DFT results

[HSE06 + transition-state theory with a kT/h prefactor] non-defect O atom near the interface of a-In3GaZn2O8 with an a-HfO2 overlayer, 6.4 Å into the amorphous In3GaZn2O8 from interface 1, total charge +1, reaction: O-H → H on another O, sought towards the channel's middle (remark: one path at one site in one model; an end point may not be fully relaxed; may include a change elsewhere in the stack; not checked against measurements): log10(kf/s⁻¹) with zero-point energy correction at 125 °C = 10.1, log10(kf/s⁻¹) with zero-point energy correction at 400 °C = 11.5
[LDA on rescaled PBEsol geometries] Rh (Fm-3m), close-packed B-type step (triangular microfacet) on the (111) surface, vicinal model: unreconstructed (775), single-height steps, terrace width = 14.6 Å (remark: such dipoles came out smaller than the few measured ones): step dipole moment per repeat unit (positive when it reduces the work function) = 0.188 D
[ωB97M-V//ωB97X-D3(BJ)] the gas-phase dissociation CH2CN⁺ → CH2C⁺ + N, parent molecule: cyanomethyl radical (remark: not checked against measurements): ΔE of dissociation at 0 K = 7.38 eV
[transition-state theory on HSE06-D3(BJ)//r2SCAN+rVV10] amorphous Al2O3 surface with an OH density of 7.2 nm⁻², reaction [C5H7O2]* + Mo(C6H6)2 → [C5H7O2]Mo(C6H6)* + C6H6 at a full inhibitor layer of acetylacetone (enol) (bound by Hacac + OH* → C5H7O2* + H2O; 3.6 per nm²), surface cell area 1.11 nm², p = 10 Pa (remark: not checked against measurements; from a constrained structure, not a true saddle; one patch of a glass that a learned potential made; the slab has a lower form; the top may be a constrained point on the way into the layer; the true top may be higher; with estimated vibrations): activation energy of the reaction from the adsorbed state, from the local Arrhenius slope at 250 °C = 2.15 eV, log10(k/s⁻¹) from the adsorbed state at 250 °C = -7.3
[ωB97M-V//ωB97X-D3(BJ)] gaseous WO2S, name: dioxosulfidotungsten: S 3p character of the orbital vacated on vertical ionization = 81 %, O 2p character of the orbital vacated on vertical ionization = 14 %, RMS radius of the orbital vacated by vertical ionization = 1.6 Å
[r2SCAN on r2SCAN+rVV10 geometries] bare amorphous InGaZnO4, C atom (bonded to 2 H and C, and to O of the surface) of intact adsorbed C2H4, coverage 0.86 per nm² (remark: one small patch, and a learned potential made the glass; a bond of the surface opens): Bader charge on C in the ground state = 0.62 e, final-state Bader charge of C, including the core-hole charge = -0.52 e, number of electrons gained by the adsorbate on core-hole formation from Bader analysis, which overestimates the charge transfer = 0.73
[r2SCAN with HSE06 band edges] rutile TiO2 (P42/mnm), vanadium (V, which isn't a vacancy) on Ti's site, in the growth that favours it most, with chemical potentials relative to the elements of -3.78 eV for V and -5.82 eV for Ti (remark: not checked against measurements): formation energy E_f of the defect with charge +1 for a Fermi level at the top of the valence band = -1.85 eV, formation energy E_f of the defect with charge 0 for a Fermi level at the top of the valence band = 0.06 eV, formation energy E_f of the defect with charge -1 for a Fermi level at the top of the valence band = 2.38 eV, formation energy E_f of the defect with charge -2 for a Fermi level at the top of the valence band = 5.25 eV, midgap formation energy = -0.16 eV
[RPBE on r2SCAN geometries] Cu_W in a-W36Si14N50, arithmetic mean over sites (remark: not checked against measurements; a learned potential made the glass; the glass settled further at some sites): substitution energy relative to bulk Cu and bulk W = 0.24 eV